DFT results

Compound; Space group; Case; Theory; Remark; Result; experiment
orthorhombic Au3Cu2; Immm, #71; (001) surface, thickness t = 7.5 Å; PBEsol; -; surface formation energy 1.29 J/m²; Cu0.4Au0.6 (alloy): mean surface energy = 0.91 J/m² (1123 K)
Tl3CdSb; P21/m; -; HSE06; -; calculated bandgap energy 0.00 eV; -
Sr2Ni4Ga3Sn; C222; Tl substituting for Ga (4-fold site), 1 in 9; LDA; doubtful: it includes the strain energy of another functional's geometry; substitutional energy 0.75 eV; -
triclinic La3Pt3Ge; P-1, #2; Sb_Ge defect, 1/4 substitution; PBEsol; -; substitutional energy 0.01 eV; -